## BaZrGeO5 (C2/c), (130) slab, 2 O termination above O, from the bulk band edges
r²SCAN results
ionization energy: 6.70 eV

## Zn8Se7S (F-43m), (110) slab, Zn4Se4 termination above Zn4Se3S, from the bulk band edges
r²SCAN results
ionization energy: 5.99 eV

## columbite CaNb2O6, (110) slab, O termination above O and Nb, from the bulk band edges
r²SCAN results
ionization energy: 7.79 eV

## C6H10Cu2N20 (P21/c), (010) surface, ending in H over NH2, from the bulk band edges
r2SCAN+rVV10 results
ionization energy: 5.38 eV

## MgS2O7 (P-1), (101) surface, ending in 2 O over SO2, from the bulk band edges
r²SCAN results
ionization energy: 9.29 eV

## calcium magnesium telluride Ca3MgTe4 (P4/mmm), (001) slab, CaTe termination above CaTe and CaTe, from the bulk band edges
HSE results
ionization energy: 4.77 eV

## C6H8Ag2N4O6S (P-1), (100) surface, ending in H over O (out of HO), H (out of HO) and O, from the bulk band edges
r2SCAN+rVV10 results
ionization energy: 5.58 eV

## CuCrO2 (R-3m), (01-12) surface, ending in O over CuCr, from the bulk band edges
HSE results
ionization energy: 5.65 eV

## TeSe2 (R-3m), (10-110) surface, ending in Se over Se, Te and Se, from the bulk band edges
r2SCAN+rVV10 results
ionization energy: 5.48 eV

## 4H-Ge (P63/mmc), (10-10) surface, ending in Ge over 2 Ge, from the bulk band edges
r²SCAN results
ionization energy: 4.59 eV
observed: Ge (Fd-3m): ionisation energy = 4.8 eV (photoelectric threshold)

## Al2(HPO3)3 (P6_3/m), (11-22) slab, H termination above 2 O (out of PO3), Al2HPO2 (out of Al2HP2O2), O, P (out of Al2HP2O2), PO (out of PO3), H and 2 O, from the bulk band edges
r²SCAN results
ionization energy: 7.56 eV

## Zr2Ni2InSb (I-42d), (101) surface, ending in Ni over ZrSb, from the bulk band edges
r²SCAN results
ionization energy: 4.25 eV

## orthorhombic BaSi2, (010) slab, Si termination above Ba2Si2, from the bulk band edges
HSE results
ionization energy: 4.09 eV

## CaTiF6 (Fm-3m), (110) surface, ending in 2 F over CaTiF2, from the bulk band edges
HSE results
ionization energy: 11.04 eV

## lead oxide Pb3O4 (Pbam), (010) slab, Pb (out of PbO) termination above O (out of PbO) and O, from the bulk band edges
HSE results
ionization energy: 4.51 eV

## YCrS3 (Pnma), (121) surface, ending in 3 S over S, from the bulk band edges
HSE results
ionization energy: 6.60 eV

## zinc arsenide ZnAs (Pbca), (001) slab, Zn termination above As, from the bulk band edges
r²SCAN results
ionization energy: 4.67 eV

## gadolinium yttrium oxide Gd5Y11O24 (P1), (001) slab, O termination above YO, O and Y2O, from the bulk band edges
HSE results
ionization energy: 5.86 eV

## α-Sr2Cu(BO3)2, (001) slab, 2 O termination above SrB, from the bulk band edges
HSE results
ionization energy: 5.80 eV

## titanium platinum aluminum antimonide Ti2Pt2AlSb (I-42d), (112) slab, 2 Ti termination above Pt, from the bulk band edges
r²SCAN results
ionization energy: 3.84 eV

## Rb2CuBr3 (Pnma), (001) surface, ending in Rb over Br, from the bulk band edges
r2SCAN+rVV10 results
ionization energy: 3.09 eV

## Na14Mn2O9 (P-3), (2-1-11) surface, ending in Na over Na and Na3Mn, from the bulk band edges
HSE results
ionization energy: 2.70 eV

## Ba6Si2O (P2_1/c), (010) slab, Ba termination above Ba and Si, from the bulk band edges
HSE results
ionization energy: 1.96 eV

## BaCu2Te2 (Pnma), (100) surface, ending in Ba over Te, from the bulk band edges
r2SCAN+rVV10 results
ionization energy: 3.53 eV